Computed values

Task: estimate the r2SCAN meta-GGA result for DyAgSe2 [P212121] (remark: 4f moments left out).
Answer: net spin moment 0.00 μB/atom

Q: What does r²SCAN+rVV10 give for CuLi2KCl4 [I-42m, #121]?
A: The calculated minimum vertical gap between the valence and conduction bands is 2.92 eV.